formula  space group  method  minimum optical phonon frequency ω_min at the Γ point (imaginary modes negative) [1/cm]
CdHg₂Te₃  C2, no. 5  PBE  17.14